Crystal; Symmetry; System; Functional; Surface formation energy [J m⁻²]
MgIr2Al; Fm-3m, no. 225; (331) surface plane; r2SCAN; 2.5
CaZnSi; P63/mmc, no. 194; (10-13) surface plane; r2SCAN; 1.1
α-gadolinium molybdate; -; (021) surface plane; r²SCAN+U+rVV10; 0.8
Y2AlH2; I4/mmm, no. 139; (112) surface plane; r2SCAN; 1.3
LaGdAl4; F-43m; (331) surface; r2SCAN; 1.2
θ-CuAl2; I4/mcm; (321) surface; r2SCAN; 1.3
SrCu9Si4; I4/mcm, no. 140; (101) surface plane; r2SCAN; 1.5
Sr2InNbO6; I4/m, no. 87; (110) surface plane; r2SCAN; 1.2
Ir32PtIn15B32; C2/m, no. 12; (110) surface plane; r2SCAN; 1.4
CsRh2P2; I4/mmm, no. 139; (001) surface plane; r2SCAN; 0.3
cerium tetraboride; P4/mbm, no. 127; (201) surface plane; PBEsol; 2.4
B2 ScIr; -; (211) surface plane; r²SCAN+rVV10; 2.6
AuTi5N4; R-3m, no. 166; (10-17) surface plane; r2SCAN; 1.7
carbon dioxide; R-3c, no. 167; (01-15) surface plane; r²SCAN+rVV10; 0.1
HfTc2Sb; Fm-3m, no. 225; (311) surface plane; r²SCAN+rVV10; 2.2
Dy2Fe12Al5; R3m, no. 160; (01-12) surface plane; r2SCAN; 2.0
BiPtSe; P213; (211) surface; r2SCAN; 0.6
CoIr; P-6m2, no. 187; (0001) surface plane; r2SCAN; 2.2
V5B6; Cmmm, no. 65; (101) surface plane; r²SCAN+rVV10; 3.7
Sc3Si; P42/n, no. 86; (111) surface plane; r2SCAN; 1.4
Ti5FeSb2; I4/mcm, no. 140; (110) surface plane; r2SCAN; 1.2
Ti2Ni21B6; Fm-3m, no. 225; (311) surface plane, non-spin-polarized; r2SCAN; 2.7
Na3GdI2Br4; C2, no. 5; (10-1) surface plane; r2SCAN; 0.2
Gd3TlO; Pm-3m, no. 221; (221) surface plane; r²SCAN+rVV10; 1.3